Calculated properties

According to r²SCAN+rVV10, TiSnS4 in C2/m has an interband onset of 0.98 eV, a sunlight absorbed by an opaque piece of 66 %, a daylight through a 10 nm film of 44 %, a width of hyperbolic range of 0.00 eV and a mean interband ε2 from 800 to 2500 nm of 3.7.
At the DFT (r2SCAN) level, Cu2GeF6 in P4_2/mnm, tetragonal shows an interband onset of 6.63 eV, a sunlight absorbed by an opaque piece of 92 %, a daylight through a 10 nm film of 89 %, a width of hyperbolic range of 0.00 eV and a mean interband ε2 from 800 to 2500 nm of 0.91.
According to DFT (r2SCAN), Cu2ZrSb2O4Se2 in I4/mmm has an interband onset of 0.70 eV, a sunlight absorbed by an opaque piece of 61 %, a daylight through a 10 nm film of 40 %, a width of hyperbolic range of 0.00 eV and a mean interband ε2 from 800 to 2500 nm of 6.0.
At the DFT (r2SCAN) level, Li3PmBi2 in P-3m1, trigonal shows an interband onset of 0.92 eV, a sunlight absorbed by an opaque piece of 56 %, a daylight through a 10 nm film of 33 %, a width of hyperbolic range of 0.00 eV and a mean interband ε2 from 800 to 2500 nm of 5.9.